{"compound": "CdZn₂Te₃", "space_group": "Cmc2₁", "method": "GGA-PBEsol", "formation energy [eV/atom]": -0.38}
{"compound": "HgZnSe2", "space_group": "Pmn21", "method": "HSE06", "calculated smallest direct gap [eV]": 0.862}
{"compound": "Sr6SbAs2Br3", "space_group": "C2/m", "method": "r²SCAN", "volume [Å³/atom]": 34.6}
{"compound": "Tl3TeBr", "space_group": "C2/m", "system": "+1.5% biaxial strain in the (100) plane", "method": "SevenNet-l3i5 (machine-learned potential)", "energy relative to the unstrained cell [meV/atom]": 0.527, "mean in-plane stress, positive in tension [GPa]": 0.129}